DFT results

[r2SCAN meta-GGA] Ti₂Ta₆W intermetallic (space group P3̄m1, No. 164): σ_abs/V for a small spherical nanoparticle in water at λ = 400–700 nm = 17 μm²/μm³, σ_abs/V for a small spherical nanoparticle in water at λ = 700–1350 nm = 4.0 μm²/μm³
[r2SCAN meta-GGA] Fe₃Pt₁₂Al intermetallic (space group P4/mmm, No. 123): nearest-neighbour bond length d(Fe–Pt) = 2.74 Å, nearest-neighbour bond length d(Pt–Al) = 2.74 Å, Pt–Pt nearest-neighbor distance = 2.74 Å